| Compound | Symmetry | Case | Functional | Computed band gap [eV] | observed |
|---|---|---|---|---|---|
| zinc oxide (110) | I4/m | 17.4 Å thick film | DFT-HSE06 | 2.93 | bulk ZnO (phase not stated): band gap 3.25 eV (nominal ZnOx contact layer) |
| Zn2Ni6Ge (10-10) | P-62m | 5.9 Å thick film | DFT-HSE06 | 0.00 | - |
| strontium metatantalate | - | (010) film, about 8 Å thick, orientation given in the ordered crystal's axes, with vanadium in place of the outermost tantalum | DFT-HSE06 | 4.11 | - |
| Al6Cu3Sr2 | P-62m | - | DFT-HSE06 | 0.00 | - |
| tungsten dioxide (110) | Fm-3m | 13.8 Å thick film | DFT-HSE06 | 0.00 | - |
| VMg2I6 | C2/m | sheet, 1L | HSE06+D3(BJ) | 3.94 | - |
| Hg2SiS4 (101) | I-42m | 5.0 Å thick film | DFT-PBEsol | 2.14 | - |
| theta-alumina | C2/m | - | revTPSS | 4.76 | band gap 7.4 eV (θ) |
| Ca4SrS5 (110) | C2/m | 11.4 Å thick film | DFT-PBEsol | 2.06 | - |
| CdTlBr3 | Pnma | - | DFT-HSE06 | 3.71 | - |
| Hg2Nb3 | I4/mmm | - | BEEF-vdW | 0.00 | - |
| Co8N | Fm-3m | (111) surface, 4.1 Å film | DFT-r2SCAN | 0.00 | - |
| BiAuCaSe3 (010) | P21/m | 4.0 Å thick film | GW (G0W0@PBEsol) | 2.65 | - |
| CaBa2TeO6 | - | (110) film, ca. 12 Å thick, outermost oxygen exchanged for selenium | HISS+SOC | 1.55 | - |
| Ba3In2Ge2 | Immm | - | WC | 0.00 | - |
| Zn2Ti3O | P4132 | - | HISS | 0.00 | - |